Calculated properties

Task: estimate the DFT (r2SCAN) result for Ti4Ta2In (C2/m).
Answer: EFG Vzz (Ta) -6.20 ×10²¹ V/m², η of the EFG at Ta 0.84, absolute value of the nuclear quadrupole coupling constant of tantalum 475 MHz, max. NQR freq. (Ta) 94.0 MHz, EFG Vzz (In) 11.2 ×10²¹ V/m² and η of the EFG at In 0.16

Q: What does DFT (r2SCAN) give for CaPdAl3 (Pnma)?
A: The average atomic basin volume of calcium from Bader analysis is 14.7 Å^3, the average atomic basin volume of palladium from Bader analysis is 34.0 Å^3 and the average atomic basin volume of aluminum from Bader analysis is 16.0 Å^3.